Simulation summary

formula	case	theory	remark	N dopant formation energy with NH₃ as the source and H₂O as the sink [eV per N]
substrate-free HfO₂ film with a thickness of 6 cation layers, cut parallel to the (100) plane of the polar Pca21 crystal	polar axis c, 1×2 cell, bare, doped with 2 N for O and 1 O vacancy per 51 Å² cell, dopants in the outermost cation layer	one-shot HSE06 on r2SCAN+rVV10 orbitals and geometries	not checked against measurements; the doped film is only metastable	2.586